First-principles data

1. low-density a-InGaZnO4 (ρ = 4.75 g/cm³), O atom (bonded to 1 In, 1 Ga and 1 Zn; to 2 In, 1 Ga and 1 Zn without the defect; 3.29 Å from the defect) at an O vacancy (charge +2; the missing O was bonded to 2 In and 2 Zn; nearest metals Zn at 1.9 Å, Zn at 2.3 Å, In at 2.3 Å, In at 3.0 Å and Zn at 3.3 Å): HSE06 on r2SCAN geometries (remark: such values missed their lab check; a learned potential made the glass; the structure isn't a minimum in HSE06; includes a lasting rearrangement of the glass; the sign means little, as η is near 1) ¹⁷O QCC (C_Q) -4.75 MHz
2. Zn/Zr co-doped zinc-blende AlN (8.33% Zn and 8.33% Zr, as fractions of cation sites), relaxed lattice parameters and positions (zero stress), one Al40Zn4Zr4N48 SQS, no configurational averaging: r2SCAN+rVV10 mean qB(Al) 2.49 e, mean qB(Zr) 2.26 e, mean qB(Zn) 1.06 e, mean qB(N) -2.35 e
3. Ag on W's site in free-standing monolayer 2H-WS2: HSE06 (remark: such sites, shapes and spins missed their lab check) shortest Ag–S interatomic distance at charge -1 2.53 Å, Bader charge on Ag (q = -1) 0.42 e, shortest Ag–S interatomic distance at charge -2 2.60 Å, Bader charge on Ag (q = -2) 0.43 e
4. amorphous In-Ga-Zn oxide (In:Ga:Zn = 1:3:2), O atom (bonded to 1 In, 1 Ga and 1 Zn; 3.00 Å from the defect) at an O vacancy holding one H (charge +1; as H on metal; the missing O was bonded to 2 In and 1 Ga; nearest metals Ga at 1.8 Å, In at 2.1 Å, In at 2.2 Å, Ga at 3.1 Å and Ga at 3.2 Å): LAK on r2SCAN geometries (remark: such values missed their lab check; a learned potential made the glass) ¹⁷O QCC (C_Q) 4.17 MHz
5. gas-phase release of a singly charged hydrogen cation from CHCl2Br⁺ to form CCl2Br: ωB97M-V//ωB97X-D3(BJ) (remark: not checked against measurements) ΔE_diss(0 K) 6.89 eV
6. beta-Si3N4 (P63/m), Ir on Si's site: r2SCAN with HSE06 band edges (remark: such peaks were too low in GaN) vertical emission energy for radiative hole capture by the -1 state 2.22 eV
7. bare Cu(111), bis(ethylcyclopentadienyl)ruthenium adsorbed on a full inhibitor layer of hexanethiol (bound by HexSH → C6H13S* + ½ H2; 6.1 per nm²), less one molecule per cell,, 1.48 nm² cell: r2SCAN+rVV10 minimum distance between hydrogen atoms of the molecule and hydrogen atoms of the inhibitors 2.14 Å, z-position of the precursor Ru relative to the top heavy atom of the undisturbed layer 1.8 Å, adsorbate net charge from Bader analysis 0.02 e
8. In-Ga-O in the amorphous phase (In:Ga at. ratio 1:5), In atom (bonded to 5 O; 3.94 Å from the defect) at an O vacancy holding two H (charge +2; as one H on metal and a hydroxyl; the missing O was bonded to 1 In and 3 Ga; nearest metals Ga at 1.9 Å, Ga at 2.2 Å, Ga at 2.3 Å, In at 2.5 Å and Ga at 3.6 Å): LAK on r2SCAN geometries (remark: such values missed their lab check, which had only other elements; a learned potential made the glass) ¹¹⁵In quadrupolar coupling constant C_Q 320 MHz